compound; space group; case; functional; remark; result
extra sodium atom in amorphous SiOₓ where x = 1.75; -; +1 charge state, Fermi level at the middle of the gap, averaged over supercells using the most stable site in each; DD-PBE0 on r²SCAN geometries; "not checked against measurements; the glass is a bond-switching model"; formation energy with μ_Na set to the energy of an isolated Na atom -2.18 eV
amorphous oxide with a metal composition of In:Ga:Zn = 4:1:1; -; O atom (neighbours Ga at 1.82 Å (which has 4 O), In at 2.11 Å (6 O), In at 2.34 Å (6 O)), sample 3, generated by quenching, no defect introduced, smeared by 1 eV, energy axis anchored to the peak position measured for ZnO; r²SCAN with half a core hole; "not checked against measurements; a learned potential made the glass"; "X-ray absorption cross-section σ at O K-edge peak 1 of 3 0.81 Mb; σ_peak (O K-edge, 2nd of 3 peaks) 1.12 Mb; absolute height of the 3rd of 3 oxygen K-edge absorption peaks 0.42 Mb"
non-crystalline Si₃N₄ with 4.3 surface NH₂ and 4.3 surface NH per square nanometer; -; "reaction N-H* + Ru(tmm)(CO)3 → N-Ru(CO)3(tmm·H)* (Ru(tmm)(CO)3 = tricarbonyl(trimethylenemethane)ruthenium) at a full inhibitor layer of HCOOH (bound by HCOOH + NH2* → CHO2* + NH3; 4.3 per nm²), less one molecule per cell,, in-plane cell area 1.16 nm², pressure of the gas 10 Pa"; transition-state theory on HSE06-D3(BJ)//r²SCAN+rVV10; "not checked against measurements; from a constrained structure, not a true saddle; its edge-sharing tetrahedra may be unusually reactive; one patch of a glass that a learned potential made; the product can fall back, so it assumes a further step that takes 1 s; the slab has a lower form; the true top may be higher; with estimated vibrations"; "log10(net TOF / s⁻¹) at 150 °C, without competing reactions -12.9; log10(net TOF / s⁻¹) at 250 °C, without competing reactions -13.0; log10(net TOF / s⁻¹) at 350 °C, without competing reactions -13.1"
regular Si-Si bond near the nitrogen-incorporated SiO₂/Si(001) interface; -; 1.2 Å into the Si from interface 1, total charge 0, reaction: Si-Si + H2S → Si-SH + H-Si; RPBE + transition-state theory with a kT/h prefactor; "one path at one site in one model; not checked against measurements"; "common logarithm of the forward rate coefficient in s⁻¹, with zero-point correction, at 125 °C -14.4; common logarithm of the forward rate coefficient in s⁻¹, with zero-point correction, at 400 °C -3.0; log10(k_reverse [s⁻¹]) at 125 °C, incl. ZPE 1.5; log10(k_reverse [s⁻¹]) at 400 °C, incl. ZPE 6.4"
NiSi; Pnma; S diffusing interstitially, S on the Ni site with that atom kicked out in the ground state, along the fastest diffusion direction, [010], at 1 bar S₂, assuming a dilute solution and no compound formation; r²SCAN + harmonic transition-state theory; "not checked against measurements; the small cell strains the saddle, raising its energy; the barrier within one plane is at rougher settings; one saddle of the network is mostly a move of host atoms, with an assumed prefactor; an unconverged hop may be higher; a lower path may have been missed"; "log10 P (permeability in atoms/m/s, T = 100 °C) -42.6; log10 P (permeability in atoms/m/s, T = 400 °C) -16.1; log10 P (permeability in atoms/m/s, T = 800 °C) -3.7"
amorphous In-Ga-Zn oxide (In:Ga:Zn = 5:1:3); -; "O atom (bonded to 2 In and 2 Zn; 3.12 Å from the defect) at an O vacancy (charge 0; the missing O was bonded to 1 Ga and 2 Zn; nearest metals Ga at 1.6 Å, Zn at 1.7 Å, Zn at 1.7 Å, Zn at 3.0 Å and Zn at 3.2 Å)"; HSE06 on r²SCAN geometries; "such values missed their lab check; a learned potential made the glass"; C_Q(¹⁷O) 4.07 MHz
gas-phase dissociative electron attachment e⁻ + Ru(CO)4(SMe2) → Ru(CO)4⁻ + Me2S; -; -; r²SCAN-D4//ωB97X-D3(BJ); not checked against measurements; Eth (thermochemical, 0 K) -0.95 eV
one Na atom on free-standing monolayer 1H-MoTe2 with O in place of one Te of the upper face; -; where it lands from below; r²SCAN+rVV10; -; "net atomic charge of Na from Bader analysis 0.88 e; local magnetic moment on the Na atom from Hirshfeld partitioning 0.00 Bohr magnetons; M_tot 1 Bohr magnetons; d_min(Na–Te) 3.04 angstrom"
breakdown of C₂H₅ already adsorbed on tungsten (110) into CH₃* and CH₂*; -; -; harmonic transition-state theory on RPBE//rev-vdW-DF2; -; "log10 kf(200 °C) in s⁻¹ 2.2; log10 kf(300 °C) in s⁻¹ 4.3; log10 kf(400 °C) in s⁻¹ 5.7; log10 of the reverse rate constant in s⁻¹ at 300 °C, per site at unit coverages -1.6"
gaseous MoEt; -; name: ethylmolybdenum; ωB97M-V//ωB97X-D3(BJ); -; "Mo(5s) character of the hole left by vertical ionisation 65 %; Mo(4d) character of the hole left by vertical ionisation 21 %; C(2p) character of the hole left by vertical ionisation 9 %; RMS radius of the orbital vacated by vertical ionization 1.9 angstrom"
the gas-phase dissociative electron attachment e⁻ + AlCl(OSiMe3) → AlCl + OSiMe3⁻; -; -; r²SCAN-D4//ωB97X-D3(BJ); not checked against measurements; Eth (thermochemical, 0 K) 1.04 eV
NbAs; I4₁md; free-standing (001) nanofilm (thickness 1.18 nm), 8 atomic layers thick, inequivalent surfaces, Nb-terminated top covered by an ordered oxygen overlayer at 8.3 atoms nm⁻², T = 300 K, current ∥ the more conductive in-plane ⟨100⟩ axis; PBEsol + non-self-consistent spin-orbit coupling on rescaled r²SCAN geometries; not checked against measurements; "ballistic conductance per width G/W at -0.2 eV relative to the Fermi level 6.69 G₀/nm; ballistic conductance per width G/W at -0.1 eV relative to the Fermi level 6.10 G₀/nm; ballistic conductance per width G/W at +0.1 eV relative to the Fermi level 4.33 G₀/nm; ballistic conductance per width G/W at +0.2 eV relative to the Fermi level 4.56 G₀/nm"
TaC; Fm3̄m; B bound to the Ta vacancy; r²SCAN+rVV10 on rescaled r²SCAN geometries; not checked against measurements; "log₁₀ cv for 50% B trapping at 100 °C (cv in vacancies per host atom) -45.0; log₁₀ cv for 50% B trapping at 400 °C (cv in vacancies per host atom) -25.2; log₁₀ cv for 50% B trapping at 800 °C (cv in vacancies per host atom) -16.0"
3-layer MoS₂ with AbA BcB AbA stacking; -; stacking order: bottom → top, anions: uppercase, doping: symmetric dual gate, carrier temperature: 300 K, geometry: fixed, step: top vacuum − bottom vacuum, each extrapolated to midway between the outermost atoms; rev-vdW-DF2; the same calculation in r2SCAN+rVV10 missed its lab check; potential step at an n-type carrier density of 3×10¹³ cm⁻² 0.0 mV
tetragonal (P42/nmc) ZrO2 with Gd on 3.12% of the cation sites and Nb on 3.12% of the cation sites; -; stress-free, one quasi-random Zr30GdNbO64 cell; r²SCAN+rVV10; -; "mean net Bader charge of Gd 2.22 e; mean net Bader charge of Zr 2.70 e; mean net Bader charge of Nb 2.84 e; mean net Bader charge of O -1.34 e"
CuAl; C2/m; off-center N on Cu's site, the 4i Cu site whose nearest neighbor is Al at 2.38 Å, cell with β = 125°; PBEsol; not checked against measurements; "defect formation energy relative to the lowest-energy N site at the Cu-rich limit where a native defect becomes spontaneous 0.01 eV; defect formation energy relative to the lowest-energy N site at the Al-rich limit where a native defect becomes spontaneous 0.00 eV; relative formation energy of N (most stable site = 0) at chemical potentials midway between the two limits 0.00 eV"